clean Ge(100)-p(2×2) surface with asymmetric dimers, C atom (in C2H5; bonded to 2 H and C, and to Ge of the surface) of reacted ZnEt2 (split into C2H5Zn (on Ge) and C2H5 (on Ge)), adsorbed at an areal density of 0.78/nm²
functional: HSE06 ΔSCF on r²SCAN+rVV10 geometries
remark: not checked against measurements; other products may be lower
core-level C 1s binding-energy shift (relative to C bonded to 2 H, C and Zn in gaseous ZnEt2): -0.57 eV

clean Si(100)-p(2×2) surface with asymmetric dimers, C atom (bonded to 3 H and Al, and to Si of the surface) of intact adsorbed AlHMe2, adsorbed at an areal density of 0.85/nm²
functional: HSE06 ΔSCF on r²SCAN+rVV10 geometries
remark: not checked against measurements; at best metastable, as a reacted form is lower
core-level C 1s binding-energy shift (relative to C bonded to 3 H and Al in gaseous AlHMe2): 0.59 eV